Computed values

| Crystal | System | Theory | Remark | Segregation energy relative to a substitutional site in bulk NiSi (negative = favorable segregation) [eV] |
|---|---|---|---|---|
| As substituting for Si at the (110) twin boundary in MnP-type NiSi | substituting for Si 1.9 Å from the boundary plane, one solute atom per 0.68 nm² | DFT (r2SCAN) | not checked against measurements | -0.01 |